Computed values

Q: What does r2SCAN + SOC give for Mg$_{3}$Si$_{9}$B$_{36}$C (#160) (remark: The undoped crystal's own electrons and holes change the coefficient by 10 μV/K or more up to 10¹⁸ per cm³ at 900 K, and the second set's often at heavier doping and lower temperature too. Those values hang on the gap, and on giving electrons and holes the same relaxation time. r2SCAN usually makes a gap too narrow. HSE06 gives these bands a gap of 1.64 eV)?
A: The undoped conductivity over relaxation time (a, 600 K) is 7.5e-05 ×10¹⁸ per Ω m s, the undoped conductivity over relaxation time (a, 900 K) is 0.0063 ×10¹⁸ per Ω m s, the undoped conductivity over relaxation time (c, 600 K) is 0.00010 ×10¹⁸ per Ω m s and the undoped conductivity over relaxation time (c, 900 K) is 0.0089 ×10¹⁸ per Ω m s.

Task: estimate the hybrid DFT (HSE06) result for the thallium praseodymium telluride TlPrTe$_{2}$ (#166).
Answer: undoped conductivity over relaxation time (a, 600 K) 0.00068 ×10¹⁸ per Ω m s, undoped conductivity over relaxation time (a, 900 K) 0.026 ×10¹⁸ per Ω m s, undoped conductivity over relaxation time (c, 600 K) 0.00055 ×10¹⁸ per Ω m s and undoped conductivity over relaxation time (c, 900 K) 0.021 ×10¹⁸ per Ω m s

Task: estimate the r2SCAN + SOC result for monoclinic nickel diphosphide (remark: The undoped crystal's own electrons and holes change the coefficient by 10 μV/K or more up to 10¹⁹ per cm³ at 600 K and up to 10²⁰ at 900 K, and the second set's often at heavier doping and lower temperature too. Those values, of which some even have their sign reversed, hang on the gap, and on giving electrons and holes the same relaxation time. r2SCAN usually makes a gap too narrow).
Answer: undoped conductivity over relaxation time (third, 300 K) 0.00017 ×10¹⁸ per Ω m s, undoped conductivity over relaxation time (third, 600 K) 0.055 ×10¹⁸ per Ω m s and undoped conductivity over relaxation time (third, 900 K) 0.49 ×10¹⁸ per Ω m s

Task: estimate the r2SCAN + SOC result for the calcium silver phosphide CaAgP (#189) (remark: The undoped crystal's own electrons and holes change the coefficient by 10 μV/K or more up to 10¹⁸ per cm³ at 300 K, up to 10¹⁹ at 600 K and up to 10¹⁹ at 900 K, and the second set's often at heavier doping and lower temperature too. Those values hang on the gap, and on giving electrons and holes the same relaxation time. r2SCAN usually makes a gap too narrow. HSE06 gives these bands a gap of 0.18 eV).
Answer: undoped conductivity over relaxation time (300 K) 0.97 ×10¹⁸ per Ω m s, undoped conductivity over relaxation time (600 K) 2.0 ×10¹⁸ per Ω m s and undoped conductivity over relaxation time (900 K) 3.0 ×10¹⁸ per Ω m s

Q: What does HSE06 + SOC give for CdAlSbSe (#160)?
A: The undoped conductivity over relaxation time (600 K) is 8.3e-05 ×10¹⁸ per Ω m s and the undoped conductivity over relaxation time (900 K) is 0.0047 ×10¹⁸ per Ω m s.

Task: estimate the r2SCAN + SOC result for the barium arsenide BaAs$_{3}$ (#12) (remark: The undoped crystal's own electrons and holes change the coefficient by 10 μV/K or more up to 10²⁰ per cm³ at 300 K, up to 10²⁰ at 600 K and up to 10²⁰ at 900 K, and the second set's often at heavier doping and lower temperature too. Those values, of which some even have their sign reversed, hang on the overlap, and on giving electrons and holes the same relaxation time. r2SCAN can close a real gap).
Answer: undoped conductivity over relaxation time (300 K) 14 ×10¹⁸ per Ω m s, undoped conductivity over relaxation time (600 K) 17 ×10¹⁸ per Ω m s and undoped conductivity over relaxation time (900 K) 21 ×10¹⁸ per Ω m s

Task: estimate the r2SCAN + SOC result for the mercury zinc selenide HgZnSe$_{2}$ (#115) (remark: The undoped crystal's own electrons and holes change the coefficient by 10 μV/K or more up to 10¹⁸ per cm³ at 600 K and up to 10¹⁹ at 900 K, and the second set's often at heavier doping and lower temperature too. Those values, of which some even have their sign reversed, hang on the gap, and on giving electrons and holes the same relaxation time. r2SCAN usually makes a gap too narrow. HSE06 gives these bands a gap of 0.79 eV).
Answer: undoped conductivity over relaxation time (300 K) 0.0021 ×10¹⁸ per Ω m s, undoped conductivity over relaxation time (600 K) 0.13 ×10¹⁸ per Ω m s and undoped conductivity over relaxation time (900 K) 0.62 ×10¹⁸ per Ω m s

Task: estimate the r2SCAN + SOC result for HgInPSe (#160) (remark: The undoped crystal's own electrons and holes change the coefficient by 10 μV/K or more up to 10¹⁸ per cm³ at 300 K, up to 10¹⁹ at 600 K and up to 10¹⁹ at 900 K, and the second set's often at heavier doping and lower temperature too. Those values, of which some even have their sign reversed, hang on the gap, and on giving electrons and holes the same relaxation time. r2SCAN usually makes a gap too narrow. HSE06 gives these bands a gap of 0.55 eV).
Answer: undoped conductivity over relaxation time (a, 300 K) 0.024 ×10¹⁸ per Ω m s, undoped conductivity over relaxation time (a, 600 K) 0.38 ×10¹⁸ per Ω m s, undoped conductivity over relaxation time (a, 900 K) 1.1 ×10¹⁸ per Ω m s, undoped conductivity over relaxation time (c, 300 K) 0.018 ×10¹⁸ per Ω m s, undoped conductivity over relaxation time (c, 600 K) 0.32 ×10¹⁸ per Ω m s and undoped conductivity over relaxation time (c, 900 K) 1.0 ×10¹⁸ per Ω m s

Q: What does r2SCAN + SOC give for the strontium cadmium arsenide SrCd$_{2}$As$_{2}$ (#164) (remark: The undoped crystal's own electrons and holes change the coefficient by 10 μV/K or more up to 10¹⁸ per cm³ at 900 K, and the second set's often at heavier doping and lower temperature too. Those values hang on the gap, and on giving electrons and holes the same relaxation time. r2SCAN usually makes a gap too narrow. HSE06 gives these bands a gap of 0.84 eV)?
A: The undoped conductivity over relaxation time (a, 600 K) is 0.0066 ×10¹⁸ per Ω m s, the undoped conductivity over relaxation time (a, 900 K) is 0.11 ×10¹⁸ per Ω m s, the undoped conductivity over relaxation time (c, 600 K) is 0.0018 ×10¹⁸ per Ω m s and the undoped conductivity over relaxation time (c, 900 K) is 0.030 ×10¹⁸ per Ω m s.

Q: What does HSE06 + SOC give for SrCaZnAsP (#36)?
A: The undoped conductivity over relaxation time (900 K) is 0.00091 ×10¹⁸ per Ω m s.

Q: What does r2SCAN + SOC give for K$_{2}$Au$_{2}$P$_{2}$Se$_{6}$ (#12) (remark: The undoped crystal's own electrons and holes change the coefficient by 10 μV/K or more up to 10¹⁸ per cm³ at 900 K, and the second set's often at heavier doping and lower temperature too. Those values hang on the gap, and on giving electrons and holes the same relaxation time. r2SCAN usually makes a gap too narrow. HSE06 gives these bands a gap of 1.74 eV)?
A: The undoped conductivity over relaxation time (600 K) is 5.2e-05 ×10¹⁸ per Ω m s and the undoped conductivity over relaxation time (900 K) is 0.0052 ×10¹⁸ per Ω m s.

Q: What does HSE06 + SOC give for the barium bismuth oxide Ba$_{4}$Bi$_{2}$O (#139)?
A: The undoped conductivity over relaxation time (300 K) is 0.00011 ×10¹⁸ per Ω m s, the undoped conductivity over relaxation time (600 K) is 0.030 ×10¹⁸ per Ω m s and the undoped conductivity over relaxation time (900 K) is 0.24 ×10¹⁸ per Ω m s.

Q: What does r2SCAN + SOC give for the cesium platinum selenide Cs$_{2}$Pt$_{3}$Se$_{4}$ (#69)?
A: The undoped conductivity over relaxation time (900 K) is 0.0013 ×10¹⁸ per Ω m s.

Q: What does r2SCAN + SOC give for C7H2Ag2O6 (C2/c)?
A: The undoped conductivity over relaxation time (best conducting, 900 K) is 0.00011 ×10¹⁸ per Ω m s, the undoped conductivity over relaxation time (second, 900 K) is 4.8e-05 ×10¹⁸ per Ω m s and the undoped conductivity over relaxation time (third, 900 K) is 3e-05 ×10¹⁸ per Ω m s.

Task: estimate the r2SCAN + SOC result for Sn$_{4}$GeTe$_{5}$ (#79) (remark: The undoped crystal's own electrons and holes change the coefficient by 10 μV/K or more up to 10¹⁹ per cm³ at 600 K and up to 10²⁰ at 900 K, and the second set's often at heavier doping and lower temperature too. Those values hang on the gap, and on giving electrons and holes the same relaxation time. r2SCAN usually makes a gap too narrow. HSE06 gives these bands a gap of 0.35 eV).
Answer: undoped conductivity over relaxation time (300 K) 0.029 ×10¹⁸ per Ω m s, undoped conductivity over relaxation time (600 K) 0.94 ×10¹⁸ per Ω m s and undoped conductivity over relaxation time (900 K) 4.4 ×10¹⁸ per Ω m s

Task: estimate the r2SCAN + SOC result for B1 lanthanum nitride (remark: The undoped crystal's own electrons and holes change the coefficient by 10 μV/K or more up to 10¹⁹ per cm³ at 300 K, up to 10²⁰ at 600 K and up to 10²⁰ at 900 K, and the second set's often at heavier doping and lower temperature too. Those values, of which some even have their sign reversed, hang on the gap, and on giving electrons and holes the same relaxation time. r2SCAN usually makes a gap too narrow. HSE06 gives these bands a gap of 0.65 eV).
Answer: undoped conductivity over relaxation time (300 K) 0.36 ×10¹⁸ per Ω m s, undoped conductivity over relaxation time (600 K) 3.1 ×10¹⁸ per Ω m s and undoped conductivity over relaxation time (900 K) 8.4 ×10¹⁸ per Ω m s